Computed values

[LDA] Ta5Rh4Pt (P4/mmm), (110) surface, 6.0 Å film: E_vac − EF = 4.42 eV
[r2SCAN+D4] Al₄GaInP₆ (P3m1), neutral indium-on-phosphorus antisite defect (site 5 of 6), 36-atom simulation cell, with respect to the elemental phases (remark: doubtful: it includes the strain energy of another functional's geometry): formation energy = 4.40 eV
[SevenNet-0 (machine-learned potential)] Zr2Ni4ZnAl (P-3m1), (10-10) surface, 14.1 Å film: E_surf = 2.07 J m-2
[r2SCAN] GeHf₃O₈ (I4̄2m), indium on the hafnium site (8-fold site), substituted fraction x = 1/12: unit-cell parameter a = 4.993 Å, c = 10.49 Å, average distance from the dopant site to its 8 nearest neighbors = 2.263 Å, change in average atomic volume = 0.788 %